We ran vdW-DF2 on Zn3CdS2Se2 (Cm) and found that its longitudinal speed of sound in a polycrystal is 4.190 km/s, its transverse speed of sound in a polycrystal is 2.205 km/s and its elastic Debye temperature is 250.4 K.